First-principles data

formula & system & method & remark & initial-state Bader charge of Si (no core hole) [e] & QTAIM charge of Si in the presence of the core hole, including the hole's charge [e] & max–min spread in initial-state Si 2p3/2 chemical shifts among like atoms [eV] \\
\hline
clean Si(100)-p(2×2) surface with asymmetric dimers & surface Si atom (bonded to 3 Si, and to Al of the adsorbate; 0.1 Å below the adsorbate-free surface's top heavy atom; one of 2 alike) beside reacted AlEt3 (split into C4H10Al (on Si) and C2H5 (on Si)), 0.85 nm⁻² coverage & r2SCAN on r2SCAN+rVV10 geometries & other products may be lower & -0.30 & -1.43 & 0.27 \\